Computed values

GGA-PBEsol gives Ga₃AlP₃N (space group Amm2, no. 38) a shear modulus (Hill average) of 56.38 GPa, a Young's modulus (Hill average) of 142.0 GPa, a Poisson's ratio (Hill average) of 0.260, a Vickers hardness (empirical estimate) of 8.513 GPa, a longitudinal speed of sound in a polycrystal of 6.538 km/s and a transverse speed of sound in a polycrystal of 3.726 km/s.
SevenNet-l3i5 (machine-learned potential) predicts that Zr₃TiC (space group Pm-3m, no. 221) has a shear modulus (Hill average) of 43.79 GPa, a Young's modulus (Hill average) of 118.8 GPa, an elastic constant C11 of 245.6 GPa, an elastic constant C12 of 84.02 GPa, an elastic constant C44 of 28.33 GPa and a Poisson's ratio (Hill average) of 0.356.
PET-OMAD-S (machine-learned potential) gives Li5Cu3 (space group P4/mmm) a shear modulus (Hill average) of 13.78 GPa, a Young's modulus (Hill average) of 36.55 GPa, an elastic constant C11 of 66.35 GPa, an elastic constant C12 of 10.95 GPa, an elastic constant C13 of 28.17 GPa and an elastic constant C33 of 48.95 GPa.
r²SCAN gives calcium metatantalate (CaTa₂O₆) (space group C2/m, no. 12) a shear modulus (Hill average) of 56.76 GPa, a Young's modulus (Hill average) of 144.9 GPa, a highest zone-centre vibration of the computed cell of 863.6 cm⁻¹, a Poisson's ratio (Hill average) of 0.277, a longitudinal speed of sound in a polycrystal of 5.246 km/s and a transverse speed of sound in a polycrystal of 2.915 km/s.
GFN1-xTB (tight binding) predicts that GaAl₂As₃ (space group C222, no. 21) has a shear modulus (Hill average) of 28.62 GPa, a Young's modulus (Hill average) of 74.59 GPa, a Poisson's ratio (Hill average) of 0.303, a Vickers hardness (empirical estimate) of 4.322 GPa, a longitudinal speed of sound in a polycrystal of 4.854 km/s and a transverse speed of sound in a polycrystal of 2.580 km/s.
MACE-MPA-0 (machine-learned potential) gives Sc3Pd2Ni (space group P4/mmm) a shear modulus (Hill average) of 38.93 GPa, a Young's modulus (Hill average) of 103.9 GPa, an elastic constant C11 of 150.5 GPa, an elastic constant C12 of 78.00 GPa, an elastic constant C13 of 82.35 GPa and an elastic constant C33 of 153.2 GPa.
GGA-PBEsol predicts that MgLi2SiTe4 (space group I-42m) has a shear modulus (Hill average) of 10.03 GPa, a Young's modulus (Hill average) of 26.96 GPa, an elastic constant C11 of 41.54 GPa, an elastic constant C12 of 28.52 GPa and an elastic constant C13 of 22.58 GPa.
PET-MAD-S 1.6 (machine-learned potential) gives In2B5N6P (space group R3m) a shear modulus (Hill average) of 46.74 GPa, a Young's modulus (Hill average) of 130.6 GPa, an elastic constant C11 of 223.4 GPa, an elastic constant C12 of 197.5 GPa, an elastic constant C13 of 146.2 GPa and an elastic constant C33 of 554.0 GPa.